Computed values

I41/amd TiO2 (anatase) as a freestanding (101) slab 4 cation layers thick, cell: 2×1, cell area: 39 Å², H2O uptake: 1 per face per cell / r²SCAN+rVV10 (remark: not checked against measurements; these methods wrongly put other TiO2 phases below rutile) / energy relative to bulk rutile (P42/mnm) and isolated H2O at 0 K: 121.0 meV per cation / energy of the parent bulk crystal relative to bulk rutile (P42/mnm): -4.3 meV per cation